Computed values

| Compound | Symmetry | Method | net spin moment [μB per atom] |
|---|---|---|---|
| GdIn6La | #123 | DFT-r2SCAN | 0.0 |
| CaCo4In6 | #121 | DFT-r2SCAN | 0.0 |
| Hf3Li4PaS8 | #166 | DFT-r2SCAN | 0.0 |
| Te6V2W | #12 | r2SCAN+rVV10 | 0.0 |
| CoCuZr6 | #139 | DFT-r2SCAN | 0.1 |
| CrFe14Zn | #65 | DFT-r2SCAN | 2.1 |
| CrMoO3 | R-3 | r2SCAN+U | 0.0 |
| CuIrO4Zn | #74 | DFT-r2SCAN | 0.0 |
| Ni2Rh6Zn | #15 | DFT-r2SCAN | 0.5 |
| Co5P2Sc | #71 | DFT-r2SCAN | 0.0 |
| ordered Ni7Ga0.5Al0.5 | #123 | DFT-r2SCAN | 0.5 |
| Br6LiNaPu | #163 | r2SCAN+U | 0.4 |